Calculated properties

According to PBEsol on HSE06 geometries, a Si dangling bond (backed by two Si and one O) (charge -1; 0.1 Å into the Si from the Si/SiO2 interface at the channel's lower face; nearest its centre are Si at 0.0 Å, O at 1.7 Å and Si at 2.4 Å) in a stack of ZrO2/SiO2 gate stack on Si(001) (remark: atoms' shifts narrowly missed their lab check; one small model of the interface) has an initial-state O 1s XPS shift produced by the defect at a single atomic site 4.0 Å from its center of -0.17 eV, a defect-induced ΔEB(Si 2p) (initial state, averaged over 3 atoms 4.0 Å from the defect center) of -0.31 eV, an initial-state Si 2p XPS shift produced by the defect at a single atomic site 4.1 Å from its center of -0.28 eV, an initial-state O 1s core-electron binding energy shift (ΔCEBE) induced by the defect on one atom lying 4.2 Å from its centre, the lower in value of 2 classes at that radius of -0.22 eV, an initial-state O 1s BE shift due to the defect for the atom with the higher of 2 distinct values 4.2 Å from its center of -0.15 eV and an initial-state O 1s XPS shift produced by the defect at a single atomic site 4.3 Å from its center of -0.15 eV.
According to PBEsol on HSE06 geometries, an O vacancy (charge +2; 3.0 Å into the amorphous Al2O3 from the interface at the Ga face (0001) of Al0.25Ga0.75N; nearest its centre are O at 2.0 Å, Al at 2.1 Å and O at 2.3 Å) in a stack of (0001) Al0.25Ga0.75N capped with Al2O3 (remark: atoms' shifts narrowly missed their lab check; one small model of the interface; the glass has partly ordered) has an initial-state O 1s core-electron binding energy shift (ΔCEBE) induced by the defect on one atom lying 2.5 Å from its centre, the lower in value of 2 classes at that radius of 1.22 eV, an initial-state O 1s BE shift due to the defect for the atom with the higher of 2 distinct values 2.5 Å from its center of 1.40 eV, an initial-state Al 2p XPS shift produced by the defect at a single atomic site 2.5 Å from its center of 0.92 eV, an initial-state O 1s XPS shift produced by the defect at a single atomic site 2.6 Å from its center of 1.14 eV, an initial-state O 1s XPS shift produced by the defect at a single atomic site 2.7 Å from its center of 1.00 eV and an initial-state O 1s core-electron binding energy shift (ΔCEBE) induced by the defect on one atom lying 2.8 Å from its centre, the lower in value of 2 classes at that radius of 0.85 eV.
At the PBEsol on HSE06 geometries level, a regular Si-Si bond with added N (charge -1; 1.0 Å into the Si from the interface; nearest its centre are N at 0.5 Å, Si at 1.6 Å and Si at 1.6 Å) in a stack of nitrogen-containing SiO2 on the (001) surface of silicon (remark: atoms' shifts narrowly missed their lab check; one small model of the interface) shows an initial-state O 1s XPS shift produced by the defect at a single atomic site 4.5 Å from its center of -0.54 eV.
According to PBEsol on HSE06 geometries, an O vacancy (charge +2; 6.2 Å into the amorphous SiO2 from the interface; nearest its centre are O at 2.1 Å, O at 2.1 Å and O at 2.2 Å) in a stack of amorphous SiO2 with a monoclinic HfO2(001) overlayer (remark: atoms' shifts narrowly missed their lab check; one small model of the interface; includes a wider rearrangement of the stack; not converged with the cell's size) has an initial-state O 1s XPS shift produced by the defect at a single atomic site 2.6 Å from its center of 0.32 eV, an initial-state O 1s XPS shift produced by the defect at a single atomic site 2.9 Å from its center of 1.18 eV, an initial-state Si 2p XPS shift produced by the defect at a single atomic site 3.1 Å from its center of 0.58 eV, an initial-state O 1s XPS shift produced by the defect at a single atomic site 3.1 Å from its center of 0.79 eV, an initial-state Si 2p XPS shift produced by the defect at a single atomic site 3.2 Å from its center of 1.03 eV and an initial-state Si 2p XPS shift produced by the defect at a single atomic site 3.4 Å from its center of 0.28 eV.
At the PBEsol on HSE06 geometries level, an O vacancy (charge +2; 5.7 Å into the amorphous SiO2 from the interface; nearest its centre are Si at 1.6 Å, O at 1.7 Å and O at 2.1 Å) in a stack of orthorhombic Hf0.5Zr0.5O2(100)/amorphous SiO2 stack (remark: atoms' shifts narrowly missed their lab check; one small model of the interface; the alloy is an ordered stand-in; includes a wider rearrangement of the stack) shows an initial-state O 1s XPS shift produced by the defect at a single atomic site 3.0 Å from its center of 1.30 eV, an initial-state Si 2p XPS shift produced by the defect at a single atomic site 3.2 Å from its center of 1.53 eV, an initial-state O 1s XPS shift produced by the defect at a single atomic site 3.4 Å from its center of 0.55 eV, an initial-state Si 2p XPS shift produced by the defect at a single atomic site 3.4 Å from its center of 0.67 eV, a defect-induced ΔEB(O 1s) (initial state, averaged over 2 atoms 3.5 Å from the defect center) of 0.46 eV and an initial-state Si 2p core-electron binding energy shift (ΔCEBE) induced by the defect on one atom lying 3.6 Å from its centre, the lower in value of 2 classes at that radius of 0.27 eV.
According to PBEsol on r2SCAN geometries, H on O's site (1.0 Å outside the electrode's outer plane; nearest its centre are H at 0.0 Å, Mo at 1.9 Å and Mo at 2.0 Å) in a stack of Mo(110)/a-Al2O3/Mo(110) stack with 6.2 extra O atoms per nm² (remark: atoms' shifts narrowly missed their lab check; one small model of the interface; the stack has a lower, rebuilt form) has an initial-state O 1s BE shift due to the defect for the atom with the higher of 2 distinct values 2.8 Å from its center of 0.29 eV, an initial-state O 1s XPS shift produced by the defect at a single atomic site 2.9 Å from its center of 0.09 eV, an initial-state O 1s XPS shift produced by the defect at a single atomic site 3.0 Å from its center of -0.02 eV, an initial-state O 1s XPS shift produced by the defect at a single atomic site 3.1 Å from its center of 0.13 eV, an initial-state Mo 3d XPS shift produced by the defect at a single atomic site 3.2 Å from its center of 0.07 eV and an initial-state Al 2p XPS shift produced by the defect at a single atomic site 3.3 Å from its center of -0.03 eV.
At the PBEsol on HSE06 geometries level, an O vacancy with added S (charge 0; 1.6 Å into the amorphous InGaZnO4 from the interface; nearest its centre are S at 0.0 Å, Ga at 2.3 Å and In at 2.5 Å) in a stack of amorphous Al2O3 on an amorphous InGaZnO4 substrate (remark: atoms' shifts narrowly missed their lab check; one small model of the interface) shows an average initial-state O 1s BE shift due to the defect for the 2 atoms in the higher-valued of 2 groups 3.0 Å from its center of -0.06 eV, an initial-state Ga 2p XPS shift produced by the defect at a single atomic site 3.0 Å from its center of 0.14 eV, an initial-state O 1s XPS shift produced by the defect at a single atomic site 3.1 Å from its center of 0.24 eV, an initial-state O 1s core-electron binding energy shift (ΔCEBE) induced by the defect on one atom lying 3.2 Å from its centre, the lower in value of 2 classes at that radius of 0.18 eV, an initial-state O 1s BE shift due to the defect for the atom with the higher of 2 distinct values 3.2 Å from its center of 0.53 eV and an initial-state O 1s XPS shift produced by the defect at a single atomic site 3.3 Å from its center of 0.06 eV.
At the PBEsol on HSE06 geometries level, C on O's site with added H (charge +5; 5.2 Å into the amorphous InGaZnO4 from the interface; nearest its centre are C at 1.3 Å, H at 1.3 Å and O at 1.5 Å) in a stack of amorphous SiO2 on amorphous InGaZnO4 (remark: atoms' shifts narrowly missed their lab check; one small model of the interface; includes a wider rearrangement of the stack; an unsure alignment; atoms move off their sites) shows an initial-state O 1s XPS shift produced by the defect at a single atomic site 1.5 Å from its center of 0.76 eV, an initial-state O 1s core-electron binding energy shift (ΔCEBE) induced by the defect on one atom lying 1.7 Å from its centre, the lower in value of 2 classes at that radius of 1.54 eV, an initial-state O 1s BE shift due to the defect for the atom with the higher of 2 distinct values 1.7 Å from its center of 1.61 eV, an initial-state In 3d XPS shift produced by the defect at a single atomic site 2.5 Å from its center of 0.80 eV, an initial-state O 1s XPS shift produced by the defect at a single atomic site 2.6 Å from its center of -0.33 eV and an initial-state Zn 2p XPS shift produced by the defect at a single atomic site 2.8 Å from its center of -0.11 eV.
According to PBEsol on HSE06 geometries, interstitial H (charge +1; 4.0 Å into the amorphous InGaZnO4 from the interface; nearest its centre are H at 0.0 Å, O at 1.0 Å and O at 1.5 Å) in a stack of amorphous HfO2 on an amorphous InGaZnO4 substrate (remark: atoms' shifts narrowly missed their lab check; one small model of the interface) has a defect-induced ΔEB(O 1s) (initial state, averaged over 2 atoms 3.5 Å from the defect center) of 0.20 eV.